First-principles data

Within HSE06-D3(BJ)//r²SCAN+rVV10 with a ωB97M-V cluster correction, the reaction O-SiI3* + H2O → O-SiI2(OH)* + HI (co-reactant's ligand exchange; following O-H* + SiI4 → O-SiI3* + HI; the grafted Si is bonded to one O of the surface) on OH-terminated α-cristobalite SiO2(101) with 4.9 OH nm⁻² as single silanols (1.63 nm² cell) (remark: r2SCAN+rVV10 missed its lab check on barriers) is found to have an activation barrier (from the adsorbed state) of 0.93 eV, a transition-state energy (relative to the separated reactants) of 0.21 eV and a reverse barrier (from the adsorbed products) of 1.14 eV.